DFT results

| Compound | System | Theory | Remark | Electronic energy of reaction [eV] | Reaction free energy at 200 °C with each gas at 1 bar [eV] | Reaction free energy at 300 °C with each gas at 1 bar [eV] | Reaction free energy at 400 °C with each gas at 1 bar [eV] |
|---|---|---|---|---|---|---|---|
| reaction MoOCl4(g) + 2 H2O(g) → Mo(s) + 3/2 O2(g) + 4 HCl(g) | - | rev-vdW-DF2 | this method missed its lab check, putting depositions too far uphill | 8.07 | 6.12 | 5.79 | 5.46 |
| reaction Ir(CH2CHCH2)3(g) + 9/2 N2H4(g) → Ir(s) + 9 HCN(g) + 12 H2(g) | - | RPBE//rev-vdW-DF2 | this method missed its lab check, putting depositions too far uphill | 7.99 | -5.35 | -7.48 | -9.65 |
| reaction Rh(C2H4)2(acac)(g) → Rh(s) + 2 C2H4(g) + 3/2 C2H2(g) + 2 CO(g) + 2 H2(g) | acac: acetylacetonate | rev-vdW-DF2 | this method missed its lab check, putting depositions too far uphill | 6.88 | 1.45 | 0.49 | -0.47 |
| reaction 1/2 [RuF5]2(g) + 5/2 CH3CH2OH(g) → Ru(s) + 5/2 CH3CHO(g) + 5 HF(g) | - | RPBE//rev-vdW-DF2 | this method missed its lab check, putting depositions too far uphill | -1.61 | -5.11 | -5.76 | -6.41 |
| reaction Ni(Me-amd)2(g) + 2/3 Si3H8(g) → NiSi2(s) + HMe-amd(g) + CH3NCCH2(g) + CH2NH(g) + 8/3 H2(g) | HMe-amd: N,N'-dimethylacetamidine, Me-amd: N,N'-dimethylacetamidinate | optB88-vdW//rev-vdW-DF2 | this method missed its lab check, putting depositions too far uphill | 0.40 | -2.29 | -2.80 | -3.30 |